Calculated properties

1. ordered Bi2Se0.5S0.5 [P-3m1]: optB88-vdW average volume per atom 31.2 A^3/atom
2. Si2GeO6 [C222], (100) plane strained biaxially by +3%: DFT (PBEsol) average volume per atom 15.3 A^3/atom
3. ordered InAs0.5Sb0.5 [P3m1], (0001) plane strained biaxially by +3%: SevenNet-l3i5 (machine-learned potential) average volume per atom 34.1 A^3/atom
4. cubic rubidium hexabromostannate: DFT (PBE) average volume per atom 37.0 A^3/atom
5. Cs3Mn2ZnF9 [P6_3/mmc]: PBE+U average volume per atom 17.3 A^3/atom
6. NbHfS3Te [P3m1], under an applied pressure of 0.5 GPa: r2SCAN+D3(BJ) average volume per atom 22.4 A^3/atom
7. HfZrCu2Si4 [P4mm], +2% biaxial strain in the (001) plane: DFT (PBE) average volume per atom 15.8 A^3/atom
8. IrRh [Pmmm], -1% uniaxial strain along [001]: DFT (PBE) average volume per atom 14.2 A^3/atom
9. PbGeSi2O8 [C2]: DFT (PBEsol) average volume per atom 15.1 A^3/atom
10. CoTiF6 [Fm-3m], (001) plane strained biaxially by -1.5%: DFT (PBEsol) (remark: not the ground state) average volume per atom 14.0 A^3/atom
11. IrPt [C2/m]: CHGNet 0.3.0 (machine-learned potential) average volume per atom 15.1 A^3/atom
12. Pt2CuAl [P4/mmm], +3% uniaxial deformation along [110]: EAM (force field) (remark: doubtful: it relaxed to a cell whose proportions differ from the given one's by over 8%) average volume per atom 14.1 A^3/atom